Simulation summary

formula, symmetry, case, theory, remark, result
WMoSi4, C2/m, "(100) surface, 3.9 Å film", optB88-vdW, -, work function 4.52 eV
CdMgB4H16, "Cmm2, No. 35", -, r²SCAN, -, hole mass (harmonic mean over directions) 1.864 m_e
MoWS3Se, "P3m1, No. 156", "neutral point defect V_{S} (site 2 of 3), 24-atom cell, from the pure elements", LDA, doubtful: it includes the strain energy of another functional's geometry, defect formation energy 3.51 eV
CrZr4N5, "Immm, No. 71", -, HSE06, -, largest spin moment on one atom 2.745 μB